{"formula": "monoclinic BaSn₂Te₃", "sg": "C2/c", "xc": "DFT-LDA", "remark": "doubtful", "average electron effective mass [m_e]": 0.13}
{"formula": "Sr3Ca5Ni2S12", "sg": "R32", "xc": "DFT (PBEsol)", "average electron effective mass [m_e]": 0.52}
{"formula": "triclinic Zn₆SiGe₂O₁₂", "sg": "P1", "xc": "WC", "average electron effective mass [m_e]": 0.30}
{"formula": "tetragonal Ca₄GeS₅", "sg": "I4", "xc": "TPSS", "remark": "doubtful", "average electron effective mass [m_e]": 0.44}
{"formula": "monoclinic Hf₂ZrS₄Se₂", "sg": "Cm", "case": "isolated sheet, layer count 1", "xc": "HISS+SOC", "remark": "doubtful", "average electron effective mass [m_e]": 0.42}
{"formula": "rhombohedral SrBiO₃", "sg": "R3", "xc": "PBEsol+D3(BJ)", "average electron effective mass [m_e]": 2.55}
{"formula": "monoclinic K₂AuIBr₄", "sg": "C2/m", "xc": "r²SCAN+rVV10", "remark": "doubtful", "average electron effective mass [m_e]": 0.18}
{"formula": "Li2CdSiS4", "sg": "I-4", "xc": "DFT (r2SCAN)", "average electron effective mass [m_e]": 0.38}
{"formula": "orthorhombic Al₂NP", "sg": "Pmc2₁", "xc": "DFT (r2SCAN)", "average electron effective mass [m_e]": 0.26}
{"formula": "RbKNaReO4", "sg": "I-4", "xc": "DFT (r2SCAN)", "average electron effective mass [m_e]": 1.91}
{"formula": "monoclinic In₇GaSe₅S₃", "sg": "Pm", "case": "isolated sheet, layer count 1", "xc": "PBEsol+D3(BJ)", "average electron effective mass [m_e]": 0.19}
{"formula": "monoclinic Pb₂CN₂BrCl", "sg": "Cm", "xc": "SG4", "average electron effective mass [m_e]": 0.65}